{"formula": "Sc12Ni6In", "sg": "Im-3", "xc": "r2SCAN meta-GGA", "bulk elastic modulus [GPa]": 81}
{"formula": "RbTlSiS3", "sg": "C2/m", "xc": "HSE06 hybrid DFT", "calculated E_gap [eV]": 3.37}
{"formula": "chalcopyrite zinc germanium diphosphide", "sg": "I-42d", "case": "Sb_Ge defect", "xc": "the study of a defect (r²SCAN, against HSE06's band edges)", "defect formation energy E_f (EF at midgap, most favorable chemical potentials) [eV]": 1.29}
{"formula": "NbNiAs", "sg": "Pnma", "xc": "r2SCAN meta-GGA", "calculated density [g/cc]": 8.88, "E_hull (compound itself excluded from the hull) [meV/atom]": -18, "cohesive energy per atom [eV/atom]": 5.23, "density of states at the Fermi level [per eV per atom]": 0.15}
{"formula": "Mg3HgZn12Te16", "sg": "I-4m2", "case": "(1 1 4) surface", "xc": "r2SCAN meta-GGA", "γ_surf [J/m2]": 0.31}
{"formula": "MgMnAlO4", "sg": "Imma", "xc": "r2SCAN meta-GGA", "formation energy from the elements [eV/atom]": -2.77}
{"formula": "MgGa2SnN4", "sg": "I-42m", "case": "(110) surface", "xc": "r2SCAN meta-GGA", "γ_surf [J/m2]": 1.87}
{"formula": "ScFe4Si2", "sg": "Pnnm", "case": "(1 0 0) surface", "xc": "r2SCAN meta-GGA", "γ_surf [J/m2]": 2.27}
{"formula": "rhombohedral double perovskite Ba2BiSbO6", "xc": "the study of doping limits (r²SCAN+rVV10, against HSE06's band edges)", "depth of the n-type pinning level below the bottom of the conduction band [eV]": 0.98, "p-type pinning energy relative to the VBM [eV]": 0.07}
{"formula": "CaLaAlO4", "sg": "I4mm", "xc": "DFT-LDA", "magnetic moment [μB/atom]": 0.00}
{"formula": "LiCuO", "sg": "I4/mmm", "case": "(2 1 0) surface", "xc": "r2SCAN meta-GGA", "γ_surf [J/m2]": 0.63}
{"formula": "Cu2ZnGeTeS3", "sg": "Cm", "xc": "HSE06 hybrid DFT", "calculated E_gap [eV]": 1.17}
{"formula": "Gd3SbO3", "sg": "C2/m", "xc": "r2SCAN meta-GGA", "magnetic moment [μB/atom]": 0.00}
{"formula": "Mg2WO5", "sg": "Cmcm", "case": "(010) surface", "xc": "r2SCAN meta-GGA", "γ_surf [J/m2]": 0.75}
{"formula": "NaNbO3", "sg": "Pna21", "xc": "HSE06 hybrid DFT", "calculated E_gap [eV]": 3.88, "observed": "NaNbO3 (Pbcm): band gap = 3.48 eV"}
{"formula": "HfPdGe", "sg": "P21/m", "xc": "r2SCAN meta-GGA", "formation energy from the elements [eV/atom]": -0.86}
{"formula": "CaWO4", "sg": "I41/a", "case": "start: r²SCAN", "xc": "GW (G0W0 from r²SCAN)", "calculated E_gap [eV]": 6.74}
{"formula": "LiLa8Ag7O16", "sg": "P-1", "xc": "r²SCANh", "formation energy from the elements [eV/atom]": -2.46}
{"formula": "Li5BaAg2", "sg": "Immm", "xc": "r²SCAN+rVV10", "calculated E_gap [eV]": 0.00}
{"formula": "Rb3GaSb2", "sg": "Ibam", "case": "(1 2 1) surface", "xc": "r²SCAN+rVV10", "remark": "perhaps lowered by a distortion", "γ_surf [J/m2]": 0.27}
{"formula": "ScTi2N2", "sg": "R-3m", "xc": "r²SCAN+rVV10", "formation energy from the elements [eV/atom]": -1.76}
{"formula": "CaFe2P2", "sg": "I4/mmm", "xc": "DFT (PBEsol)", "formation energy from the elements [eV/atom]": -0.95}
{"formula": "Rb3GeO3(NH2)", "sg": "P-1", "xc": "r2SCAN meta-GGA", "formation energy from the elements [eV/atom]": -1.33}
{"formula": "LaAuS2", "sg": "Pnnm", "xc": "r2SCAN meta-GGA", "formation energy from the elements [eV/atom]": -1.60}
{"formula": "TaNi5", "sg": "Cmmm", "xc": "r²SCAN+rVV10", "formation energy from the elements [eV/atom]": -0.20}
{"formula": "Sr4Pd5Zn3", "sg": "P-6m2", "case": "S_i defect", "xc": "r2SCAN meta-GGA", "difference in total cell magnetic moment (with minus without one interstitial S atom) [Bohr magnetons]": 0.00}
{"formula": "ZnSbO2Cl", "sg": "P21/m", "xc": "r²SCAN+rVV10", "vertical energy gap from the conduction band edge to the next band up [eV]": 0.93, "minimum energy spacing between the highest and second-highest valence bands near the band edge [eV]": 0.64, "lowest hole effective mass in any crystal direction [m0]": 0.73, "maximum eigenvalue of the hole effective-mass tensor [m0]": 4.64, "energy separation between the VBM and the opposite-spin valence band edge [eV]": 0.00, "VB1–VB2 splitting at the VBM [eV]": 0.92}
{"formula": "NiUO4", "sg": "Imma", "xc": "r²SCAN+U+rVV10, without spin-orbit coupling, averaged at 300 K, over all directions", "⟨mh*⟩ [m0]": 3.25}
{"formula": "P4O3S6", "sg": "P21/m", "case": "(0 0 1) surface", "xc": "r²SCAN+rVV10", "γ_surf [J/m2]": 0.10}
{"formula": "Heusler Mn2VAl", "sg": "Fm-3m", "xc": "DFT (PBEsol)", "formation energy from the elements [eV/atom]": -0.28}
{"formula": "NbMoB", "sg": "Cmcm", "case": "face: (0 1 0)", "xc": "DFT (PBEsol)", "area-averaged γ of the equilibrium crystal shape (ECS) [J/m2]": 3.35, "dominant facet family's share of the equilibrium crystal shape (ECS) area [%]": 29, "Wulff shape flatness": 1, "elongation of the equilibrium morphology": 1.01, "equilibrium morphology sphericity": 0.96, "formation energy of a 5-nanometer particle [eV/atom]": -0.218}
{"formula": "Ba3Sn5", "sg": "Cmcm", "xc": "r2SCAN meta-GGA", "bulk elastic modulus [GPa]": 32}